Computed values

Compound  System  Method  Remark  Effective co-ordination number of cation layer 1, counting inwards from the face with positive bound polarisation charge  Effective co-ordination number of cation layer 2, counting inwards from the face with positive bound polarisation charge  Effective co-ordination number of cation layer 3, counting inwards from the face with positive bound polarisation charge  Effective co-ordination number of cation layer 4, counting inwards from the face with positive bound polarisation charge  Effective co-ordination number of cation layer 5, counting inwards from the face with positive bound polarisation charge  Effective co-ordination number of cation layer 6, counting inwards from the face with positive bound polarisation charge
free-standing (100) slab of polar orthorhombic (Pca21) Hf₀.₅Zr₀.₅O₂ with 6 cation layers  [001] polar axis, layer-by-layer Hf/Zr ordering, biaxial strain ε = +1.5%, adsorbate-free  r2SCAN+rVV10  not checked against measurements; it may have no barrier to the lower form; only metastable  4.8  6.0  6.4  6.4  6.1  4.8
free-standing (101) slab of polar orthorhombic (Pca21) ZrO₂ with 6 cation layers  bulk P ∥ c, clean slab  r2SCAN+rVV10  not checked against measurements; it may have no barrier to the lower form; only metastable  5.2  6.5  6.5  6.5  6.1  4.8